Simulation summary

formula; space group; method; softest optical mode frequency at q = 0 (negative if unstable) [cm^-1]
Pt2AuAl; P4/mmm; MACE-MPA-0 (machine-learned potential); 52.60
YZnIn intermetallic; No. 194; PET-MAD-S 1.6 (machine-learned potential); -84.03